- CH₃C(CH₂)CH₂* → TMM* + H* on the Ru(101̄5) surface, tmm: trimethylenemethane: rev-vdW-DF2 (remark: this method missed its lab check) reaction barrier measured from the adsorbed reactant 0.47 eV
- *AlHF₂ → *AlHF + *F over Mo(110): RPBE//rev-vdW-DF2 (remark: a bond is so stretched that an adsorbate may be little more than its pieces) reaction barrier measured from the adsorbed reactant 0.65 eV